Calculated properties

* α-Ge, V_Ge–H_i pair, at the measured lattice, charge 0, spin 1/2, about Cs symmetry, nucleus: Ge with 3 Ge at 2.46 to 2.48 Å and 1 H at 2.75 Å, with the most spin: PBEsol on HSE06 geometries (remark: probably depends on the cell's size; sensitive to the k-mesh; rough, as it's sensitive to the k-mesh; the isotropic part lacks core polarization) isotropic hyperfine coupling A_iso of the ⁷³Ge nucleus -116 MHz, ⁷³Ge anisotropic hf coupling A_aniso (A∥ = A_iso + 2A_aniso) -9.19 MHz